Simulation summary

formula; symmetry; functional; theoretical bandgap energy [eV]
PbSrInSbO6; F-43m; CAM-B3LYP; 6.30